Computed values

With r²SCAN+rVV10, we obtain for NbAl2C3 (P-3m1) a volume per atom of 11 Å³/atom.
Calculations on Ni3Pd5Se (Amm2) with r2SCAN meta-GGA yield a volume per atom of 14 Å³/atom.
Calculations on Nb3In6Si (P4bm) with r2SCAN meta-GGA yield a volume per atom of 22 Å³/atom.
Calculations on tetragonal sodium neodymium oxide (NaNdO<sub>2</sub>) (I4<sub>1</sub>/amd) with r²SCAN+rVV10 yield a volume per atom of 15 Å³/atom.